[HSE06] θ-Al2O3 (space group C2/m), Si on Al's site, in its lowest form at each charge (remark: not checked against measurements): lowest eigenvalue of the elastic dipole tensor in charge state +1, with the Fermi level at the VBM (positive for lattice expansion) = -4.6 eV, intermediate principal value of the elastic dipole tensor (positive = expansive) for charge state +1, Fermi level at the VBM = -2.4 eV, maximum eigenvalue of the elastic dipole tensor Pij for q = +1 and EF = E_VBM (positive = expansive) = -0.3 eV
[HSE06] monoclinic HfO2 (space group P21/c), F on O's site next to a vacancy of O, in its lowest form at each charge (remark: the supercell may bias an open shell's anisotropy; not checked against measurements): P_min (q = 0), lowest principal value of the elastic dipole tensor Pij (P > 0 for expansion) = -3.4 eV, median of the three elastic dipole tensor eigenvalues for the defect with charge 0 (positive when the crystal tends to expand) = -1.4 eV, elastic dipole tensor, max. principal value (q = 0, > 0 for expansion) = 3.8 eV
[PBEsol] Cu, manganese–vacancy pair, in the lowest form on its migration path (remark: a rival form or path lies close; this method missed its lab check): lowest principal elastic dipole moment (positive sign: defect expands the lattice) = -2.5 eV, second-largest principal component of the elastic dipole tensor (positive if the defect expands the lattice) = -1.7 eV, largest principal value of the elastic dipole tensor (positive for lattice expansion) = -1.1 eV
[DD-r2SCAN] bromellite (BeO), oxygen divacancy, in its lowest form at each charge (remark: not checked against measurements): lowest eigenvalue of the elastic dipole tensor in charge state +1, with the Fermi level at the VBM (positive for lattice expansion) = -2.8 eV, intermediate principal value of the elastic dipole tensor (positive = expansive) for charge state +1, Fermi level at the VBM = -1.9 eV, maximum eigenvalue of the elastic dipole tensor Pij for q = +1 and EF = E_VBM (positive = expansive) = 3.8 eV
[DD-r2SCAN] gallium nitride GaN, gallium-site calcium, in its lowest form at each charge (remark: not checked against measurements): P_min (q = 0), lowest principal value of the elastic dipole tensor Pij (P > 0 for expansion) = 12.6 eV, median of the three elastic dipole tensor eigenvalues for the defect with charge 0 (positive when the crystal tends to expand) = 15.7 eV, elastic dipole tensor, max. principal value (q = 0, > 0 for expansion) = 15.9 eV
[HSE06] indium gallium zinc oxide InGaZnO4 (space group P2/m), complex formed by gallium-site tin and a zinc monovacancy, with its cations ordered, in its lowest form at each charge (remark: not checked against measurements): lowest eigenvalue of the elastic dipole tensor in charge state -1, with the Fermi level at the VBM (positive for lattice expansion) = 4.8 eV, intermediate principal value of the elastic dipole tensor (positive = expansive) for charge state -1, Fermi level at the VBM = 9.9 eV, maximum eigenvalue of the elastic dipole tensor Pij for q = -1 and EF = E_VBM (positive = expansive) = 10.3 eV
[r2SCAN] 3C-SiC (space group F-43m), complex formed by a carbon antisite on the silicon site and carbon-site oxygen, in its lowest form at each charge (remark: not checked against measurements): lowest eigenvalue of the elastic dipole tensor in charge state +2, with the Fermi level at the VBM (positive for lattice expansion) = -20.5 eV, intermediate principal value of the elastic dipole tensor (positive = expansive) for charge state +2, Fermi level at the VBM = -20.5 eV, maximum eigenvalue of the elastic dipole tensor Pij for q = +2 and EF = E_VBM (positive = expansive) = 4.7 eV
[r2SCAN] monoclinic Ga2O3, oxygen monovacancy, in its lowest form at each charge (remark: not checked against measurements): P_min (q = 0), lowest principal value of the elastic dipole tensor Pij (P > 0 for expansion) = -10.0 eV, median of the three elastic dipole tensor eigenvalues for the defect with charge 0 (positive when the crystal tends to expand) = -1.6 eV, elastic dipole tensor, max. principal value (q = 0, > 0 for expansion) = 0.7 eV
[DD-r2SCAN] BN (space group F-43m), O on N's site next to a vacancy of N, in its lowest form at each charge (remark: the pair may not be bound; not checked against measurements): lowest eigenvalue of the elastic dipole tensor in charge state +2, with the Fermi level at the VBM (positive for lattice expansion) = -2.0 eV, intermediate principal value of the elastic dipole tensor (positive = expansive) for charge state +2, Fermi level at the VBM = 0.6 eV, maximum eigenvalue of the elastic dipole tensor Pij for q = +2 and EF = E_VBM (positive = expansive) = 1.0 eV
[DD-r2SCAN] hafnium zirconium oxide HfZrO4 (space group Pc), complex formed by hafnium-site gallium and an oxygen monovacancy, an ordered alloy, in its lowest form at each charge (remark: the supercell may bias an open shell's anisotropy; not checked against measurements): lowest eigenvalue of the elastic dipole tensor in charge state +2, with the Fermi level at the VBM (positive for lattice expansion) = -9.4 eV, intermediate principal value of the elastic dipole tensor (positive = expansive) for charge state +2, Fermi level at the VBM = -3.3 eV, maximum eigenvalue of the elastic dipole tensor Pij for q = +2 and EF = E_VBM (positive = expansive) = -0.5 eV
[r2SCAN] wurtzite AlN (space group P63mc), P on N's site, in its lowest form at each charge (remark: not checked against measurements): lowest eigenvalue of the elastic dipole tensor in charge state +2, with the Fermi level at the VBM (positive for lattice expansion) = 4.5 eV, intermediate principal value of the elastic dipole tensor (positive = expansive) for charge state +2, Fermi level at the VBM = 18.5 eV, maximum eigenvalue of the elastic dipole tensor Pij for q = +2 and EF = E_VBM (positive = expansive) = 32.3 eV
[HSE06] monoclinic ZrO2, zirconium-site bismuth, in its lowest form at each charge (remark: not checked against measurements): lowest eigenvalue of the elastic dipole tensor in charge state -1, with the Fermi level at the VBM (positive for lattice expansion) = 11.0 eV, intermediate principal value of the elastic dipole tensor (positive = expansive) for charge state -1, Fermi level at the VBM = 15.2 eV, maximum eigenvalue of the elastic dipole tensor Pij for q = -1 and EF = E_VBM (positive = expansive) = 18.6 eV